First-principles data

| Compound | System | Functional | Remark | Bond dissociation energy at 0 K [eV] |
|---|---|---|---|---|
| unimolecular decomposition of ZrCl₄(CO)(g) to ZrCl₃(CO)(g) and Cl(g) | - | ωB97M-V//ωB97X-D3(BJ) | not checked against measurements | 4.52 |
| unimolecular decomposition of SeH(CF₃)(g) to Se(CF₃)(g) and H(g) | - | PBE0-D3(BJ)//ωB97X-D3(BJ) | not checked against measurements | 3.22 |
| gas-phase dissociation AlEt2Cl → AlEt2 + Cl | - | B2GP-PLYP-D3(BJ)//ωB97X-D3(BJ) | not checked against measurements | 5.22 |
| the gas-phase dissociation Mo(cod)(CO)3 → Mo(CO)3 + cod | cod: 1,5-cyclooctadiene | r²SCAN-D4//ωB97X-D3(BJ) | not checked against measurements | 2.39 |
| gas-phase dissociation Se(iPr)2 → Se(iPr) + iPr | - | B2GP-PLYP-D3(BJ)//ωB97X-D3(BJ) | not checked against measurements | 2.50 |
| gas-phase dissociation TeMe(CF3) → Te(CF3) + CH3 | - | B2GP-PLYP-D3(BJ)//ωB97X-D3(BJ) | not checked against measurements | 2.28 |
| gas-phase dissociation CH2=CMeCOOMe → CH3C(CH2)C(O)OCH2 + H | parent molecule: methyl methacrylate | PBE0-D3(BJ)//ωB97X-D3(BJ) | not checked against measurements; a structure keeps a stray imaginary mode | 4.01 |
| unimolecular gas-phase decomposition of IrCl₂(OH) to IrCl₂ + OH | - | ωB97M-V//ωB97X-D3(BJ) | not checked against measurements; a ground state's spin is unsure | 2.47 |
| gas-phase dissociation Rh(EtCp)(CO) → Rh(EtCp) + CO | - | r²SCAN-D4//ωB97X-D3(BJ) | not checked against measurements; a ground state's spin is unsure | 2.43 |
| gas-phase dissociation EtC≡CEt → CH3CH2CCCH2CH2 + H | parent molecule: 3-hexyne | PBE0-D3(BJ)//ωB97X-D3(BJ) | not checked against measurements | 4.17 |
| the gas-phase dissociation WF6(PMe3) → WF5(PMe3) + F | - | ωB97M-V//ωB97X-D3(BJ) | not checked against measurements | 3.89 |
| the gas-phase dissociation InMe(NCO) → InMe + NCO | - | CCSD(T)//ωB97X-D3(BJ) | not checked against measurements | 2.57 |
| gas-phase dissociation FeCp(SiH3)(CO)2 → FeCp(CO)2 + SiH3 | - | ωB97M-V//ωB97X-D3(BJ) | not checked against measurements; the double hybrid and the other functionals disagree | 2.50 |
| unimolecular decomposition of BHF₂(g) to BF₂(g) and H(g) | - | CCSD(T)//ωB97X-D3(BJ) | not checked against measurements | 4.64 |
| the gas-phase dissociation InCl2(OEt) → InCl(OEt) + Cl | - | CCSD(T)//ωB97X-D3(BJ) | not checked against measurements | 3.74 |
| unimolecular decomposition of AlI₃(g) to AlI₂(g) and I(g) | - | B2GP-PLYP-D3(BJ)//ωB97X-D3(BJ) | not checked against measurements | 3.32 |
| gas-phase dissociation Bi(vinyl)3 → Bi(vinyl)2 + C2H3 | - | r²SCAN-D4//ωB97X-D3(BJ) | not checked against measurements | 2.13 |
| the gas-phase dissociation Cu(acac)(CNMe) → Cu(CNMe) + acac | CNMe: methyl isocyanide, acac: acetylacetonato | ωB97M-V//ωB97X-D3(BJ) | not checked against measurements | 4.42 |
| gas-phase dissociation SnH3Et → SnH3 + C2H5 | - | r²SCAN-D4//ωB97X-D3(BJ) | not checked against measurements | 2.44 |
| unimolecular decomposition of ReO₂Cl₂(g) to ReO₂Cl(g) and Cl(g) | - | ωB97M-V//ωB97X-D3(BJ) | not checked against measurements | 3.14 |
| gas-phase dissociation InMe3(PH3) → InMe3 + PH3 | - | r²SCAN-D4//ωB97X-D3(BJ) | not checked against measurements | 0.32 |
| In(CF₃) → In + CF₃ (gas phase) | - | CCSD(T)//ωB97X-D3(BJ) | not checked against measurements | 2.47 |
| gas-phase dissociation Ga(NHMe)3 → Ga(NHMe)2 + NHMe | - | B2GP-PLYP-D3(BJ)//ωB97X-D3(BJ) | not checked against measurements | 3.51 |
| bond breaking in a free WF molecule to give neutral W and F atoms | - | PBE0-D3(BJ)//ωB97X-D3(BJ) | not checked against measurements; a ground state's spin is unsure | 5.25 |